(11-20) MgScCu<sub>2</sub>Ga<sub>2</sub> surface (space group P-3m1, #164), 10.6 Å film / PBEsol / surface formation energy 1.50 J/m2
(100) Cs<sub>2</sub>RuO<sub>2</sub>Cl<sub>4</sub> surface (space group I4/mmm, #139), 10.9 Å film / PBEsol / surface formation energy 0.10 J/m2
(010) Ag<sub>2</sub>H<sub>2</sub>F<sub>5</sub> surface (space group Immm, #71), 9.6 Å film / r²SCAN / surface formation energy 0.19 J/m2
CoGa2Al6 (space group P-62m), (10-10) surface, 5.9 Å film / HSE06 (remark: doubtful: it includes the strain energy of another functional's geometry) / surface formation energy 0.99 J/m2
(0001) Zr<sub>3</sub>NO surface (space group R-3, #148), 20.8 Å film / PBEsol / surface formation energy 1.82 J/m2
(110) MgRuNiGa surface (space group F-43m, #216), 6.3 Å film / MACE-MPA-0 (machine-learned potential) / surface formation energy 1.47 J/m2
(11-20) PdCo<sub>2</sub>NiGe<sub>2</sub> surface (space group P3m1, #156), 6.0 Å film / SevenNet-0 (machine-learned potential) / surface formation energy 1.23 J/m2
La2NSeF (space group C2/m), (110) surface, 7.6 Å film / r2SCAN+SOC (remark: doubtful: it includes the strain energy of another functional's geometry) / surface formation energy 1.09 J/m2
(100) NpPd<sub>2</sub>Ge<sub>2</sub> surface (space group I4/mmm, #139), 8.2 Å film / HISS (remark: doubtful: it includes the strain energy of another functional's geometry) / surface formation energy 1.29 J/m2
(100) Ti<sub>8</sub>Si surface (space group I4/mmm, #139), 4.3 Å film / PBEsol / surface formation energy 2.15 J/m2
(101) CaTaGe surface (space group P4/nmm, #129), 7.2 Å film / r2SCAN+SOC (remark: doubtful: it includes the strain energy of another functional's geometry) / surface formation energy 1.73 J/m2
(11-20) Co<sub>2</sub>AgAl surface (space group P-6m2, #187), 6.7 Å film / HISS (remark: doubtful: it includes the strain energy of another functional's geometry) / surface formation energy 1.29 J/m2
(100) Mg<sub>4</sub>PdAl surface (space group I422, #97), 16.8 Å film / PBEsol / surface formation energy 0.99 J/m2
Ra2TeH2 (space group I4/mmm), (101) surface, 12.7 Å film / PET-MAD-S 1.6 (machine-learned potential) / surface formation energy 0.50 J/m2
(001) CuPtSb surface (space group Cmce, #64), 9.7 Å film / HISS (remark: doubtful: it includes the strain energy of another functional's geometry) / surface formation energy 1.27 J/m2
(0001) Rh<sub>7</sub>Co<sub>2</sub> surface (space group P-31m, #162), 12.8 Å film / PBEsol (remark: not the ground state) / surface formation energy 2.16 J/m2